DFT results

1. anatase-type ZrO2 (100), 8.1 Å thick film: GGA-PBE mean nearest-neighbour (NN) spacing 2.009 Å, slab thickness d between the centres of the outermost atoms 6.294 Å, minimum distance between any two atoms 1.957 Å
2. SnGeTe4, sheet: GGA-PBE mean nearest-neighbour (NN) spacing 2.878 Å, thickness d from the bottommost to the topmost atom 3.589 Å, lattice parameter a 3.957 Å, cell parameter along the b axis 6.981 Å, average distance d_avg from Te to the 3 nearest atoms 2.905 Å